bixbyite yttria, Ca-N pair (Ca_Y–N_O), charge +1, spin 1/2, on the Y site with 6 O at a mean 2.28 Å, about C1 symmetry, nucleus: Y with 5 O at 2.21 to 2.33 Å and 1 N at 2.61 Å, 2.61 Å from the atom with the most spin / PBEsol on HSE06 geometries (remark: the isotropic part lacks core polarization) / isotropic part of the ⁸⁹Y hyperfine tensor -8.94 MHz / ⁸⁹Y uniaxial hyperfine constant (A∥ − a_iso)/2 -2.34 MHz
gaseous SiH2(PMe3), name: dihydrido(trimethylphosphine)silicon / G0W0@ωB97X-D3(BJ)//ωB97X-D3(BJ) / binding energy of the occupied level numbered 7 from the HOMO, degenerate sets counted once 15.1 eV / binding energy of the occupied level numbered 8 from the HOMO, degenerate sets counted once 15.6 eV / binding energy of the occupied level numbered 9 from the HOMO, degenerate sets counted once 16.3 eV / binding energy of the occupied level numbered 10 from the HOMO, degenerate sets counted once 18.8 eV
cuprite copper(I) oxide, Pb incorporated on the Cu sublattice / r2SCAN (remark: this charge state isn't settled) / Bader charge on Pb for defect charge state q = 0 0.63 e
NiSi2 (space group Fm-3m), dissolved La, rich limits set by the pure elements or spontaneous vacancies, ignoring other compounds / RPBE on r2SCAN geometries (remark: the same calculation in r2SCAN missed its lab check; this route is in doubt) / equilibrium activation energy Q for diffusion via Si vacancies in the Ni-rich limit, measured from its lowest-energy site -0.82 eV / equilibrium activation energy for diffusion by the Si vacancy mechanism, relative to its most stable site (Si-rich limit) -0.35 eV
2H-aluminum nitride, Ag incorporated on the Al sublattice, charge -1, spin 1/2, about C3v symmetry, nucleus: Al with 4 N at 1.84 to 1.91 Å, 4.97 Å from the atom with the most spin, mean of 3 alike / r2SCAN on HSE06 geometries / quadrupole coupling constant CQ(²⁷Al) -3.26 MHz / atomic spin population (Voronoi partitioning) 0.004 electrons
Ni(CH2CHCH2)2* → Ni(CH2CHCH2)* + CH2CHCH2* on the Ni/Si-terminated NiSi(111) surface with 7.8 preadsorbed Ni atoms/nm², surface cell area 1.16 nm² / harmonic transition-state theory on optB88-vdW//rev-vdW-DF2 (remark: the same calculation in rev-vdW-DF2 missed its lab check on clean surfaces' barriers; the barrier may be far too high, as the path may not begin at the reactant's lowest pose; may be too fast, as any rise to the separated fragments isn't counted) / log10 of the probability of reaction per surface impingement from the gas at 300 °C 0.0
gas-phase reaction TiCl3(OtBu) → TiCl3(OH) + Me2C=CH2 / transition-state theory on PBE0-D3(BJ) (remark: not checked against measurements) / log10 of the HPL rate constant k∞ in s⁻¹ at 300 °C -1.0 / log10 of the HPL rate constant k∞ in s⁻¹ at 400 °C 1.3
β-Si3N4(0001) with 6.0 NH2 and 6.0 NH per nm², band of the N-H stretch of weakly hydrogen-bonded NH bonded to Ru and Si (one mode per cell) at the reacting site after the step N-H* + RuCp2 → N-Ru(C5H5)* + CpH, 1.5 nm² cell / rev-vdW-DF2 (remark: such values missed their lab check in r2SCAN+rVV10; the product may have lower forms) / vibrational frequency in the harmonic approximation 3420 cm-1
P21/c monoclinic phase of ZrO2 with Ho dopants at 12.5% of cation sites and charge-neutralizing O vacancies at 3.12% of sites, unstressed, disorder represented by a single Zr28Ho4O62 quasirandom cell / LDA (remark: not checked against measurements) / pseudocubic short-axis length 5.133 Å / length of the middle pseudocubic axis 5.187 Å / largest of the three pseudocubic cell lengths 5.273 Å
4H-SiC (space group P63mc), interstitial Pt, 4H polytype, charge -2, atom: Pt with 3 C at 2.03 to 2.38 Å and 5 Si at 2.15 to 2.57 Å, part of the defect / r2SCAN / ground-state partial charge on platinum from Bader analysis -0.95 e
CH3O adsorbed on Ru(0001) precovered with 5.9 CH3 per nm², 1.02 nm² cell / rev-vdW-DF2 / minimum bond length from adsorbed-species oxygen to surface ruthenium 2.13 Å / C–H bond distance in the adsorbate 1.10 Å / C–O bond distance in the adsorbate 1.42 Å
fluorine-passivated α-Al2O3(0001) with 15.3 fluorine atoms per nm², ligand transfer F* + TaCl5 → Cl* + TaFCl4, which hands Cl to a top Al atom (originally bonded to 3 O and 3 F), 1.37 nm² surface cell / RPBE//r2SCAN+rVV10 (remark: not checked against measurements; a surface atom is also pulled from its site; the product has a lower form) / energy of the separated products relative to the separated reactants 1.65 eV / E_des of the gaseous product -0.55 eV
bare (111)-oriented platinum surface, ordered monolayer of the phosphonic acid C6H7O3P (R-PO(OH)2 → RPO3* + H2, R = phenyl), molecules packed at 5 per nm², 2 to a cell / rev-vdW-DF2 (remark: not checked against measurements) / energy change per molecule on reaction of the gas with the uncoated surface (negative if energy is released) -0.22 eV / ΔE_rxn per unit area (vs uncoated surface + gas, negative if exothermic) -1.1 eV/nm² / work function of the unfunctionalized surface 5.97 eV
hafnon (hafnium silicate), N interstitial / r2SCAN with HSE06 band edges (remark: a lower state may be missing; the host's gap may be too narrow) / acceptor level (0/−) above Ev 3.05 eV / acceptor level (0/−) below Ec 4.19 eV / transition level (−/3−) above Ev 4.76 eV / transition level (−/3−) below Ec 2.48 eV
a-Ga2O3, Ga atom (bonded to 4 O; 3.77 Å from the defect) at an O vacancy holding one H (charge -1; as H on metal; the missing O was bonded to 3 Ga; nearest metals Ga at 1.4 Å, Ga at 1.7 Å, Ga at 2.1 Å, Ga at 3.1 Å and Ga at 3.5 Å) / r2SCAN (remark: not checked against measurements; a learned potential made the glass; metals trap two of the electrons; without the cell's charged background, about 0.2 eV higher per unit of positive charge; with the core hole its sign may differ) / initial-state contribution to the Ga 1s binding energy shift from the average over Ga atoms in the defect-free film 0.12 eV / initial-state chemical shift of the Ga 1s XPS binding energy from the same atom's defect-free value 0.20 eV
cubic ordered Mg0.125Zn0.875Se (space group F-43m), Cr incorporated on the Mg sublattice, atomically ordered alloy / r2SCAN / distance between Cr and its nearest neighbor Se in the +2 charge state 2.38 Å / off-center displacement of Cr (charge state +2) 0.03 Å / distance between Cr and its nearest neighbor Se in the +1 charge state 2.45 Å / off-center displacement of Cr (charge state +1) 0.07 Å / distance between Cr and its nearest neighbor Se in the 0 charge state 2.49 Å / off-center displacement of Cr (charge state 0) 0.01 Å